DFT results

Task: estimate the optB88-vdW//rev-vdW-DF2 result for the elementary step cyclo-CH(SiH)CHCHCHCH* → (Cp)* + SiH* on the Si termination of IrSi(011) (cell axes b < a < c) (remark: the same calculation in rev-vdW-DF2 missed its lab check; the saddle has no imaginary mode on a rigid slab).
Answer: forward barrier E_a,fwd, referenced to the adsorbed reactant 0.57 eV

Task: estimate the ωB97M-V/C-PCM//B3LYP-D4 result for the aqueous reaction between HF and Si(OH)3-CH2SiH3 (a cluster analogue of SiC or SiCO) that breaks the Si–C linkage (with 2 extra water molecules treated explicitly, 1 mol L⁻¹ etchant, via a dissociative pathway) (remark: this method missed its lab check).
Answer: ΔG‡(25 °C, largest rise from reactants or any earlier minimum) 164.3 kJ mol⁻¹ and log10 of the Eyring rate constant per bond (s⁻¹) at 25 °C and 1 M etchant -16.0

Q: What does PBE0-D3(BJ) on r2SCAN+rVV10 geometries give for the reaction Si-Si + HCl → Si-Cl + H-Si of one molecule with one Si-Si bond in hydrogenated amorphous silicon carbide (SiC:H) with 42% H (modelled as Si40C44H60) (lowest found in a search over such bonds) (remark: the same calculation in r2SCAN+rVV10 missed its lab check on reaction energies; the glass is a bond-switching model)?
A: The product-state energy with the free molecule plus empty glass as the zero of energy (negative = more stable) is -1.00 eV.

Q: What does RPBE//rev-vdW-DF2 give for the reaction Ru(tmm)(CO)3* → Ru(CH2C(CH)CH2)(CO)3* + H* on Ru(0001) precovered with 7.5 H per nm² (1.59 nm² cell, tmm: trimethylenemethane)?
A: The transition-state energy referenced to the vapor-phase reactant is -0.39 eV and the coverage-induced shift of the transition-state energy from its clean-surface value, both relative to the gas phase is 0.09 eV.

Q: What does PBEsol on HSE06 geometries give for a vacancy–B defect pair (V_Ga–B_Ga) in alpha-GaN (charge 0, spin 3/2, about C1 symmetry, nucleus: N with 3 Ga at 1.92 to 1.93 Å, 3.61 Å from the atom with the most spin)?
A: The isotropic hyperfine parameter A_iso of ¹⁴N is 8.07 MHz, the nitrogen-14 anisotropic hyperfine parameter (A∥ − a)/2 is 9.58 MHz, the C_Q(¹⁴N) is 2.40 MHz and the atomic spin population (Voronoi partitioning) is 0.641 electrons.

Task: estimate the HSE06 on r2SCAN geometries result for an In atom (bonded to 5 O; 3.67 Å from the defect) at an O vacancy (charge 0; the missing O was bonded to 2 In and 1 Zn; nearest metals In at 1.3 Å, In at 2.2 Å, Zn at 2.8 Å, Ga at 3.2 Å and In at 3.5 Å) in amorphous In-Ga-Zn-O (In:Ga:Zn = 3:1:1) (remark: such values missed their lab check, which had only other elements; a learned potential made the glass; includes a lasting rearrangement of the glass).
Answer: ¹¹⁵In NQCC (C_Q) -291 MHz

Task: estimate the r²SCAN result for a-HfO2/a-In3GaZn2O8 interface with a nearby oxygen vacancy (2.9 Å deep in the a-In3GaZn2O8 layer measured from interface 1, bonded to 2 Ga and 2 In) (remark: one site in one model; one charge is only metastable; the glass itself may hold the carrier; includes a wider rearrangement of the stack; not converged with the cell's size; a lower structure may be missing; the same calculation in HSE06 missed its lab check).
Answer: Fermi level above the amorphous In3GaZn2O8 VBM at which charge states +2 and 0 have equal formation energy 1.75 eV

Q: What does GGA-PBEsol give for cobalt impurity at the Σ5 (210)[001] symmetric tilt boundary in fcc rhodium (solute concentration per unit boundary area: 1.24 nm⁻²) (remark: the same calculation in r2SCAN missed its lab check)?
A: The impurity segregation energy at its preferred segregation site, relative to its preferred site in bulk rhodium (negative if bound) is -0.27 eV.

Task: estimate the scalar-relativistic MP2 result for a pair of neutral Rh and Os atoms in vacuum (lowest potential curve found, separated-atom asymptote set to zero) (remark: not checked against measurements; lacks spin-orbit coupling, which matters here; less sure, as one determinant describes the pair poorly).
Answer: E_int at R = 2 Å -3.429 eV and E_int at R = 2.2 Å -2.127 eV

Q: What does optB88-vdW//rev-vdW-DF2 give for TiI4* dissociation to TiI3* + I* on the Ti5Si3(0001) surface exposing both Si and Ti (remark: the same calculation in rev-vdW-DF2 missed its lab check; the program warned about an electronic state; the barrier may be far too high, as the path may not begin at the reactant's lowest pose; it probably has a faster way to split)?
A: The transition-state energy referenced to the vapor-phase reactant is -2.83 eV.

Q: What does rev-vdW-DF2 give for a subsurface H interstitial in Al3Sc(111) (Al/Sc termination) (weakest-bound H at 10.3 atoms/nm² (9/cell), most stable site at 2.15–4.3 Å depth, others still adsorbed)?
A: The maximum host-atom displacement induced by all H atoms in the cell is 0.22 Å and the H-induced host strain energy (supercell total for all H atoms) is 0.56 eV.

Q: What does rev-vdW-DF2 give for the band of the Si-O stretch of OH bonded to Si (mixed with the bend of OH bonded to Si; motion of the slab's own bonds; 4 modes per cell) at the reacting site before the step O-H* + InMe3 → O-InMe2* + CH4 on α-cristobalite SiO2(101) with 4.9 single silanols per nm² (1.6 nm² cell) (remark: such values missed their lab check in r2SCAN+rVV10)?
A: The intensity-weighted band center in the harmonic approximation is 893 cm⁻¹.

Q: What does r2SCAN+rVV10 give for tetragonal (P42/nmc) ZrO2 with Sc on 6.25% of the cation sites and F on 3.12% of the anion sites (stress-free, one quasi-random Zr30Sc2O62F2 cell) (remark: this method missed its lab check)?
A: The average low-frequency dielectric constant at constant strain is 48.6, the smallest principal component of the clamped static dielectric tensor is 18.5, the second-largest principal static permittivity at constant strain is 59.9 and the largest principal static ε_r at constant strain is 67.5.

Task: estimate the ωB97M-V//ωB97X-D3(BJ) result for the gas-phase reaction Hf(MeCp)2(CH3)2 + Si(OH)2(OSiH3)2 → Hf(OSi(OH)(OSiH3)2)(MeCp)(CH3)2 + MeCpH (second reactant: a molecular model of a geminal silanol; surface modeled: silica; MeCpH: 1-methylcyclopentadiene) (remark: not checked against measurements).
Answer: enthalpy change from reactants to products at 298 K -16.3 kJ mol⁻¹, ΔG_rxn (100 °C, 1 bar) -25.2 kJ mol⁻¹, ΔG_rxn (200 °C, 1 bar) -26.1 kJ mol⁻¹, ΔG_rxn (300 °C, 1 bar) -26.8 kJ mol⁻¹ and ΔG_rxn (400 °C, 1 bar) -27.2 kJ mol⁻¹

Task: estimate the r2SCAN+rVV10 result for Ca on W's site in 2H-WS2 in P63/mmc (remark: this charge state isn't settled).
Answer: Bader charge on Ca for defect charge state q = -2 1.28 e

Q: What does CCSD(T)//ωB97X-D3(BJ) give for the gas-phase dissociation SiH2ClI → SiH2Cl + I (remark: not checked against measurements)?
A: The D_0 is 3.12 eV.

Q: What does HSE06 on r2SCAN geometries give for an O atom (bonded to 2 In, 1 Ga and 1 Zn at 1.88 to 2.23 Å) in amorphous InGaZnO4 (defect-free, quenched sample 2) (remark: such values missed their lab check; a learned potential made the glass)?
A: The ¹⁷O quadrupole coupling constant (C_Q) is -2.22 MHz.

Task: estimate the r²SCAN result for an O atom (bonded to 1 In, 1 Ga and 2 Zn; 2.57 Å from the defect) at an O vacancy holding two H (charge +2; as one H on metal and a hydroxyl; the missing O was bonded to 1 In and 3 Zn; nearest metals Zn at 2.0 Å, Zn at 2.0 Å, In at 2.1 Å, Zn at 2.4 Å and Zn at 3.6 Å) in amorphous In-Ga-Zn-O (In:Ga:Zn = 1:1:2) (remark: such values missed their lab check; a learned potential made the glass).
Answer: ¹⁷O quadrupole coupling constant (C_Q) 3.51 MHz and asymmetry parameter η of the electric field gradient tensor 0.38

Q: What does r²SCAN give for Rh_Si–V_Si defect complex in orthorhombic RhSi in Pnma (remark: not checked against measurements; a lower path may exist)?
A: The ΔV_m (b axis) is 4.3 Å^3, the harmonic transition state theory (hTST) attempt frequency for jumps along b is 1.4 THz and the magnitude of the imaginary frequency at the saddle point along b is 2.4 THz.

Task: estimate the r2SCAN-D4//ωB97X-D3(BJ) result for the product complex of the gas-phase ligand exchange Sc(MeCp)3 + AlH3 → ScH(MeCp)2 + AlH2(MeCp) (S = 0) (remark: not checked against measurements).
Answer: ΔH(298 K) relative to separated reactants -152.1 kJ mol⁻¹

Q: What does HSE06 (partly with r2SCAN force constants) + T-matrix and Boltzmann transport give for Na on the Ga site (Na_Ga) in beta-Ga2O3 in C2/m (octahedral Ga site, -2 charge state, free-carrier scattering neglected, defect concentration 1×10²⁰ cm⁻³) (remark: the same calculation in r2SCAN missed its lab check on dopants that give free carriers)?
A: The avg. phonon-defect scattering rate (ΔM only, f = 1.5 THz) is 0.17 ns⁻¹, the avg. phonon-defect scattering rate (ΔM only, f = 2 THz) is 0.59 ns⁻¹, the avg. phonon-defect scattering rate (ΔM only, f = 3 THz) is 2.5 ns⁻¹, the avg. phonon-defect scattering rate (ΔM only, f = 4 THz) is 12 ns⁻¹ and the avg. phonon-defect scattering rate (ΔM only, f = 6 THz) is 47 ns⁻¹.

Task: estimate the rev-vdW-DF2 result for the band of the antisymmetric Si-H stretch of SiH2 bonded to Ge and Si (mixed with the Si-H stretch of SiH2 bonded to Si; one mode per cell) at the reacting site after the step Si2H6(g) → Si2H5* + H* (at the two atoms of one dimer (bare Si and bare Ge)) on (2×1) reconstruction of clean Si(001) (2.4 nm² supercell) (remark: not checked against measurements; the product may have lower forms).
Answer: absolute IR intensity A per cell (E-field perpendicular to the surface) 2.0 km/mol

Q: What does RPBE//rev-vdW-DF2 give for IrH(PF3)4 adsorbed on Al/Ir-terminated IrAl(110) (remark: the same calculation in rev-vdW-DF2 missed its lab check)?
A: The adsorption energy ΔE_ads (exothermic negative) is 0.30 eV and the formation energy referenced to solid Ir and gas-phase HF, PH3 and H2 is -5.48 eV.

Q: What does rev-vdW-DF2 give for the reaction Ti(N(CH3)2)2(NH3)Cl* → Ti(N(CH3)2)2Cl* + NH3* on N/Ti-terminated TiN(100) (remark: this method puts whole depositions too far uphill)?
A: The ΔE_rxn (species adsorbed separately) is -0.01 eV.

Task: estimate the rev-vdW-DF2 result for a 5-atom nickel nucleus on the clean monoclinic HfO2(-111) surface (minimum-energy configuration found, non-reacted with the surface) (remark: the same calculation in r2SCAN+rVV10 missed its lab check; the program warned about an electronic state).
Answer: E_b/n relative to isolated gas-phase atoms (positive = bound) 3.44 eV

Q: What does r²SCAN give for a regular Si-Si bond with added O near the interface of Si4O5N2 on Si(001) (depth in Si = 1.0 Å, relative to interface 1) (remark: one site in one model; not checked against measurements)?
A: The O binding energy at fixed charge state q = 0 (free-atom reference, positive = bound) is 7.56 eV, the BE relative to gas-phase atomic O (E_F − E_V = 0 in Si, positive = favorable binding) is 7.56 eV, the O binding energy with respect to the isolated atom, Fermi energy at the centre of the Si band gap (positive if binding is favourable) is 7.56 eV and the binding energy relative to an isolated O atom with the Fermi level at the Si conduction band minimum (positive = bound) is 7.56 eV.

Task: estimate the ωB97M-V/SMD//B3LYP-D4 result for neutral In–P bond hydrolysis in In(OH)2(H2O)–PH2 (InP cluster model) in water (4 extra explicit H2O, pure water, hydrolysis reaction) (remark: this method missed its lab check; rough, as its top isn't a saddle; the metal has fewer neighbors than in many solids, so may react far more easily than its film; the metal may hold too few waters; ωB97M-V's barriers on metals are below measured ones).
Answer: ΔG‡(25 °C, largest rise from reactants or any earlier minimum) 107.9 kJ mol⁻¹ and log10 k (Eyring, per bond, k in s⁻¹, 25 °C, pure water) -6.1

Task: estimate the RPBE on rescaled r2SCAN geometries result for a freestanding 0.67 nm thick membrane with (112) surface orientation, made of tetragonal TaAs in I41md (6 atomic layers thick, inequivalent surfaces, Ta termination on top) (remark: this method missed its lab check on elements' work functions).
Answer: WF (avg. of top and bottom faces) 4.14 eV

Q: What does PBE0-D3(BJ)//ωB97X-D3(BJ) give for the loss of NCO from Sc(NCO)3 to give Sc(NCO)2 in the gas phase (remark: not checked against measurements)?
A: The D_0 is 5.21 eV.

Task: estimate the ωB97M-V//ωB97X-D3(BJ) result for Br atom loss from gas-phase SnBrI3⁻ to give SnI3⁻ (remark: not checked against measurements).
Answer: E_diss at 0 K 1.62 eV

Q: What does r2SCAN ΔSCF on r2SCAN+rVV10 geometries give for an I atom (bonded to 3 Ir of the surface; one of 2 alike) of reacted SiH2I2 (split into SiH (on Ir), H (on Ir) and 2 × I (on Ir)) on adsorbate-free Ir (111) facet (adsorption density 0.98 nm⁻²) (remark: its lab check passed, but had no case like this; other products may be lower)?
A: The I 3d5/2 core-electron binding energy (CEBE) from E_F on a scale anchored to one measured line is 619.86 eV.

Task: estimate the ωB97X-D3(BJ) result for the gas-phase silylation Pt(CH3)3Cp + Si2H6 → Pt(SiH3)(CH3)2Cp + SiH3CH3.
Answer: r(Pt–Si) for the bond formed in the first product 2.28 Å, Pt-Si Mayer BO (bond formed, product 1) 0.97, Pt Hirshfeld charge (first product) 0.40 e, length of the newly formed Si–C bond in the second product 1.87 Å, Mayer bond order of the new Si-C bond in the second product 1.10 and Hirshfeld charge on Si in the second product 0.31 e